DFT results

Formula; Space group; Method; Remark; Result
Ba3Al3Si2; Cmcm; DFT (r2SCAN); -; "middle principal plasma frequency normalised by the highest 0.47; total solar absorptance of a smooth, flat surface 55 %; luminous transmittance in daylight (10 nm film) 33 %; plasmonic FOM (−Re ε/Im ε) at 800 nm 0.00; optical reflectivity at a wavelength of 800 nm 42 %; absolute reflectance anisotropy between polarizations at 800 nm 14 points"
Ta₈NiC₄S₈; No. 166; DFT (r2SCAN); -; "middle principal plasma frequency normalised by the highest 1; total solar absorptance of a smooth, flat surface 52 %; luminous transmittance in daylight (200 nm film) 1 %; plasmonic FOM (−Re ε/Im ε) at 555 nm 0.00; optical reflectivity at a wavelength of 555 nm 31 %; absolute reflectance anisotropy between polarizations at 555 nm 14 points"
D022 titanium trialuminide; -; DFT (r2SCAN); -; "middle principal plasma frequency normalised by the highest 1; total solar absorptance of a smooth, flat surface 47 %; luminous transmittance in daylight (10 nm film) 15 %; plasmonic FOM (−Re ε/Im ε) at 633 nm 0.00; optical reflectivity at a wavelength of 633 nm 50 %; absolute reflectance anisotropy between polarizations at 633 nm 10 points"
Al₅Ni₂Sr; No. 71; DFT (r2SCAN); -; "middle principal plasma frequency normalised by the highest 0.80; total solar absorptance of a smooth, flat surface 40 %; luminous transmittance in daylight (10 nm film) 26.1 %; plasmonic FOM (−Re ε/Im ε) at 555 nm 0.00; optical reflectivity at a wavelength of 555 nm 51 %; absolute reflectance anisotropy between polarizations at 555 nm 14 points"
TiGeSi; No. 63; DFT (r2SCAN); -; "middle principal plasma frequency normalised by the highest 0.94; total solar absorptance of a smooth, flat surface 47 %; luminous transmittance in daylight (200 nm film) 0.00 %; plasmonic FOM (−Re ε/Im ε) at 555 nm 0.00; optical reflectivity at a wavelength of 555 nm 51 %; absolute reflectance anisotropy between polarizations at 555 nm 12 points"
Bi₃Sr₉N₂; No. 164; r2SCAN+rVV10; -; "middle principal plasma frequency normalised by the highest 1; total solar absorptance of a smooth, flat surface 69 %; luminous transmittance in daylight (200 nm film) 12 %; plasmonic FOM (−Re ε/Im ε) at 555 nm 0.00; optical reflectivity at a wavelength of 555 nm 27 %; absolute reflectance anisotropy between polarizations at 555 nm 0 points"
CuAu-I-type platinum manganese; -; DFT (r2SCAN); -; "middle principal plasma frequency normalised by the highest 1; total solar absorptance of a smooth, flat surface 39 %; luminous transmittance in daylight (10 nm film) 9 %; plasmonic FOM (−Re ε/Im ε) at 633 nm 0.00; optical reflectivity at a wavelength of 633 nm 67 %; absolute reflectance anisotropy between polarizations at 633 nm 9 points"
B2 nickel monoaluminide; No. 221; DFT (r2SCAN); -; "middle principal plasma frequency normalised by the highest 1; total solar absorptance of a smooth, flat surface 37 %; luminous transmittance in daylight (200 nm film) 0.00 %; plasmonic FOM (−Re ε/Im ε) at 555 nm 0.00; optical reflectivity at a wavelength of 555 nm 34 %; absolute reflectance anisotropy between polarizations at 555 nm 0 points"
AlTa₂C MAX phase; No. 194; DFT (r2SCAN); -; "middle principal plasma frequency normalised by the highest 1; total solar absorptance of a smooth, flat surface 47 %; luminous transmittance in daylight (200 nm film) 0.00 %; plasmonic FOM (−Re ε/Im ε) at 555 nm 0.00; optical reflectivity at a wavelength of 555 nm 45 %; absolute reflectance anisotropy between polarizations at 555 nm 2 points"
Sn₂Pd₂Nd; No. 129; DFT (r2SCAN); -; "middle principal plasma frequency normalised by the highest 1; total solar absorptance of a smooth, flat surface 41 %; luminous transmittance in daylight (10 nm film) 41 %; plasmonic FOM (−Re ε/Im ε) at 633 nm 0.52; optical reflectivity at a wavelength of 633 nm 56 %; absolute reflectance anisotropy between polarizations at 633 nm 11 points"
MnFeCo6; Amm2; DFT (r2SCAN); -; "middle principal plasma frequency normalised by the highest 1; total solar absorptance of a smooth, flat surface 35 %; luminous transmittance in daylight (200 nm film) 0.00 %; plasmonic FOM (−Re ε/Im ε) at 555 nm 0.10; optical reflectivity at a wavelength of 555 nm 56 %; absolute reflectance anisotropy between polarizations at 555 nm 1 points"
HfTa3C2; P-3m1; DFT (r2SCAN); -; "middle principal plasma frequency normalised by the highest 0.82; total solar absorptance of a smooth, flat surface 49 %; luminous transmittance in daylight (10 nm film) 26 %; plasmonic FOM (−Re ε/Im ε) at 633 nm 0.00; optical reflectivity at a wavelength of 633 nm 49 %; absolute reflectance anisotropy between polarizations at 633 nm 5 points"
Al₁₃Pd₂; No. 2; DFT (r2SCAN); -; "middle principal plasma frequency normalised by the highest 0.89; total solar absorptance of a smooth, flat surface 18 %; luminous transmittance in daylight (10 nm film) 11 %; plasmonic FOM (−Re ε/Im ε) at 633 nm 0.98; optical reflectivity at a wavelength of 633 nm 79 %; absolute reflectance anisotropy between polarizations at 633 nm 7 points"
Al₃PtMg₃Ge₂; No. 189; DFT (r2SCAN); -; "middle principal plasma frequency normalised by the highest 0.71; total solar absorptance of a smooth, flat surface 46 %; luminous transmittance in daylight (10 nm film) 14 %; plasmonic FOM (−Re ε/Im ε) at 532 nm 0.00; optical reflectivity at a wavelength of 532 nm 59 %; absolute reflectance anisotropy between polarizations at 532 nm 2 points"
pentamagnesium digallide; No. 72; DFT (r2SCAN); -; "middle principal plasma frequency normalised by the highest 0.96; total solar absorptance of a smooth, flat surface 28 %; luminous transmittance in daylight (10 nm film) 11 %; plasmonic FOM (−Re ε/Im ε) at 633 nm 0.65; optical reflectivity at a wavelength of 633 nm 76 %; absolute reflectance anisotropy between polarizations at 633 nm 4 points"
In₃Pd₃Mg₂; No. 193; DFT (r2SCAN); -; "middle principal plasma frequency normalised by the highest 0.96; total solar absorptance of a smooth, flat surface 31 %; luminous transmittance in daylight (10 nm film) 20 %; plasmonic FOM (−Re ε/Im ε) at 633 nm 0.72; optical reflectivity at a wavelength of 633 nm 73 %; absolute reflectance anisotropy between polarizations at 633 nm 5 points"
BeB2; Cmcm; DFT (r2SCAN); -; "middle principal plasma frequency normalised by the highest 0.69; total solar absorptance of a smooth, flat surface 54 %; luminous transmittance in daylight (10 nm film) 46 %; plasmonic FOM (−Re ε/Im ε) at 633 nm 0.00; optical reflectivity at a wavelength of 633 nm 37 %; absolute reflectance anisotropy between polarizations at 633 nm 21 points"
CuRh₅; No. 164; DFT (r2SCAN); -; "middle principal plasma frequency normalised by the highest 1; total solar absorptance of a smooth, flat surface 17 %; plasmonic FOM (−Re ε/Im ε) at 1064 nm 1.31; optical reflectivity at a wavelength of 1064 nm 88 %; absolute reflectance anisotropy between polarizations at 1064 nm 0 points"
Ni₂LaCa; No. 38; DFT (r2SCAN); -; "middle principal plasma frequency normalised by the highest 0.95; total solar absorptance of a smooth, flat surface 43 %; luminous transmittance in daylight (10 nm film) 25 %; plasmonic FOM (−Re ε/Im ε) at 633 nm 0.00; optical reflectivity at a wavelength of 633 nm 53 %; absolute reflectance anisotropy between polarizations at 633 nm 10 points"
Pt₅B₂; No. 15; DFT (r2SCAN); -; "middle principal plasma frequency normalised by the highest 0.94; total solar absorptance of a smooth, flat surface 41 %; luminous transmittance in daylight (10 nm film) 30 %; plasmonic FOM (−Re ε/Im ε) at 633 nm 0.141; optical reflectivity at a wavelength of 633 nm 54 %; absolute reflectance anisotropy between polarizations at 633 nm 9 points"
Fe₄Ta₄Si₇; No. 139; DFT (r2SCAN); -; "middle principal plasma frequency normalised by the highest 0.84; total solar absorptance of a smooth, flat surface 45 %; luminous transmittance in daylight (200 nm film) 0.00 %; plasmonic FOM (−Re ε/Im ε) at 555 nm 0.00; optical reflectivity at a wavelength of 555 nm 50 %; absolute reflectance anisotropy between polarizations at 555 nm 1 points"
CoFeHo; No. 74; DFT (r2SCAN); -; "middle principal plasma frequency normalised by the highest 0.88; total solar absorptance of a smooth, flat surface 41 %; luminous transmittance in daylight (10 nm film) 20 %; plasmonic FOM (−Re ε/Im ε) at 633 nm 0.11; optical reflectivity at a wavelength of 633 nm 60 %; absolute reflectance anisotropy between polarizations at 633 nm 1 points"
rocksalt tantalum carbide; -; DFT (r2SCAN); -; "middle principal plasma frequency normalised by the highest 1; total solar absorptance of a smooth, flat surface 30 %; luminous transmittance in daylight (10 nm film) 46 %; plasmonic FOM (−Re ε/Im ε) at 633 nm 1.04; optical reflectivity at a wavelength of 633 nm 68 %; absolute reflectance anisotropy between polarizations at 633 nm 0 points"
Nb₄BaO₆; No. 123; DFT (r2SCAN); -; "middle principal plasma frequency normalised by the highest 1; total solar absorptance of a smooth, flat surface 59 %; luminous transmittance in daylight (10 nm film) 37 %; plasmonic FOM (−Re ε/Im ε) at 633 nm 0.00; optical reflectivity at a wavelength of 633 nm 42 %; absolute reflectance anisotropy between polarizations at 633 nm 5 points"
NiAuBi2; P-3m1; r2SCAN+rVV10; -; "middle principal plasma frequency normalised by the highest 1; total solar absorptance of a smooth, flat surface 30 %; luminous transmittance in daylight (200 nm film) 0.00 %; plasmonic FOM (−Re ε/Im ε) at 555 nm 0.35; optical reflectivity at a wavelength of 555 nm 65 %; absolute reflectance anisotropy between polarizations at 555 nm 8 points"
Mo₁₃Ti₃; No. 38; r2SCAN+rVV10; -; "middle principal plasma frequency normalised by the highest 1; total solar absorptance of a smooth, flat surface 33 %; luminous transmittance in daylight (10 nm film) 15 %; plasmonic FOM (−Re ε/Im ε) at 633 nm 0.14; optical reflectivity at a wavelength of 633 nm 62 %; absolute reflectance anisotropy between polarizations at 633 nm 2 points"
GaSc₃N₂; No. 194; DFT (r2SCAN); -; "middle principal plasma frequency normalised by the highest 1; total solar absorptance of a smooth, flat surface 50 %; luminous transmittance in daylight (10 nm film) 44 %; plasmonic FOM (−Re ε/Im ε) at 633 nm 0.24; optical reflectivity at a wavelength of 633 nm 55 %; absolute reflectance anisotropy between polarizations at 633 nm 1 points"
Ni₈Sc₃Ca; No. 160; DFT (r2SCAN); -; "middle principal plasma frequency normalised by the highest 0.97; total solar absorptance of a smooth, flat surface 36 %; luminous transmittance in daylight (10 nm film) 23 %; plasmonic FOM (−Re ε/Im ε) at 633 nm 0.42; optical reflectivity at a wavelength of 633 nm 64 %; absolute reflectance anisotropy between polarizations at 633 nm 1 points"
In₃Ir₂Li₃; No. 160; DFT (r2SCAN); -; "middle principal plasma frequency normalised by the highest 1; total solar absorptance of a smooth, flat surface 31 %; luminous transmittance in daylight (10 nm film) 36 %; plasmonic FOM (−Re ε/Im ε) at 532 nm 0.61; optical reflectivity at a wavelength of 532 nm 58 %; absolute reflectance anisotropy between polarizations at 532 nm 3 points"
dicobalt nitride; No. 58; DFT (r2SCAN); only rough, in a semimetal; middle principal plasma frequency normalised by the highest 0.86
ZrYN; No. 187; DFT (r2SCAN); -; "middle principal plasma frequency normalised by the highest 1; total solar absorptance of a smooth, flat surface 50 %; luminous transmittance in daylight (10 nm film) 31 %; plasmonic FOM (−Re ε/Im ε) at 633 nm 0.00; optical reflectivity at a wavelength of 633 nm 46 %; absolute reflectance anisotropy between polarizations at 633 nm 7 points"
dihafnium silicide; No. 140; DFT (r2SCAN); -; "middle principal plasma frequency normalised by the highest 0.58; total solar absorptance of a smooth, flat surface 47 %; luminous transmittance in daylight (10 nm film) 26 %; plasmonic FOM (−Re ε/Im ε) at 633 nm 0.00; optical reflectivity at a wavelength of 633 nm 49 %; absolute reflectance anisotropy between polarizations at 633 nm 3 points"